Calculated properties

Calculations on a (010) thin film of Al2BAs3 (about 11 Å thick (on the ordered crystal's own axes)) with HSE12s yield a calculated band gap of 1.16 eV. Calculations on a neutral Cs vacancy in CsMg2Cd2As3 [P4mm] (32-atom cell, from the pure elements) with LAK (remark: doubtful: it includes the strain energy of another functional's geometry) yield a defect formation energy of 3.03 eV. With PBEsol, we obtain for the (101) surface of FeZn [P4/mmm] (10.5 Å film) a work function Φ of 4.85 eV. Calculations on the (11-20) surface of AuCuSn2 [R-3] (11.0 Å film) with HSE12s (remark: doubtful: it includes the strain energy of another functional's geometry) yield a surface energy σ of 0.73 J m⁻².